Calculated properties

hybrid DFT (HSE06) gives CoPtSe4 (P1) a density of states within about 0.4 eV of the Fermi energy of 0.246 states/eV per atom. rev-vdW-DF2 predicts that trigonal Ga2Sb4N3P3 (P3m1) has a density of states within about 0.4 eV of the Fermi energy of 0.366 states/eV per atom. optB88-vdW predicts that Pt6AlIn (I4/mmm) has a density of states within about 0.4 eV of the Fermi energy of 0.639 states/eV per atom. DFT (r2SCAN) gives Sn3Ge7Si2 (Cm) (+1% biaxial strain in the (010) plane) a density of states within about 0.4 eV of the Fermi energy of 0.107 states/eV per atom, an energy relative to the unstrained structure of 2.282 meV per atom and an average of the two in-plane principal stresses (tension taken as positive) of 1.487 GPa. rVV10 predicts that cubic NbS2 (Pa-3) has a density of states within about 0.4 eV of the Fermi energy of 1.050 states/eV per atom, a Voigt–Reuss–Hill shear modulus of 33.94 GPa, a Hill Young's modulus E_H of 92.80 GPa, a relative total energy (R3m phase taken as zero) of 353.4 meV per atom, a Poisson's ratio ν_H in the Hill approximation of 0.367 and a longitudinal wave velocity of the polycrystalline aggregate of 5.999 km s⁻¹. DFT (r2SCAN) gives tetragonal ZrNbPd12Sb2 (I4/mmm) ([100] axis strained uniaxially by +0.8%) a density of states within about 0.4 eV of the Fermi energy of 0.460 states/eV per atom, an energy relative to the unstrained structure of 0.356 meV per atom and an axial stress under uniaxial loading (tensile positive) of 0.940 GPa. vdW-DF2 predicts that trigonal TiMo3S6Te2 (P3m1) (ε_biax = +1.6% in the (0001) plane, all other strains zero) has a density of states within about 0.4 eV of the Fermi energy of 0.260 states/eV per atom. WC gives Ti8Mn3Ag (P4/mmm) a density of states within about 0.4 eV of the Fermi energy of 1.234 states/eV per atom.